Ti3Pt2NiSi3 in No. 44 was studied in TASK, where its CBM effective mass equals 1.50 m_e.
YOBr in No. 129 was studied in vdW-DF2, where its CBM effective mass equals 0.52 m_e.
C2H6IN in No. 61 was studied in r2SCAN+D3(BJ), where its CBM effective mass equals 2.47 m_e.
Within HSE06+D3, C20H16Br2 in P-1 (at 1.5 GPa) is found to have a CBM effective mass of 1.46 m_e.
Within HSE06, Cu2CdSiSe4 in No. 121 is found to have a CBM effective mass of 0.14 m_e.
ordered ZnGa1.5Al0.5O4 in No. 166 (+1.8% [1-100]/[0001] shear strain) was studied in mBJ, where its CBM effective mass equals 0.37 m_e.
Within r2SCAN+rVV10, CuScBrI3 in No. 1 (remark: doubtful) is found to have a CBM effective mass of 3.07 m_e.
CsBe4As3 in No. 123 (under uniaxial strain of +1.5% in the [001] direction) was studied in PBEsol+D3, where its CBM effective mass equals 0.35 m_e.